Calculated properties

| Formula | System | Method | Mean Al-O bond length [Å] | Shortest intermolecular O-H contact [Å] | Shortest intermolecular C-C contact [Å] | Shortest intermolecular C-H contact [Å] | Shortest intermolecular Al-C contact [Å] |
|---|---|---|---|---|---|---|---|
| solid Al(acac)3 | molecular crystal, space group P21/c, 12 formula units per primitive cell | rev-vdW-DF2 | 1.898 | 2.30 | 3.32 | 2.76 | 4.30 |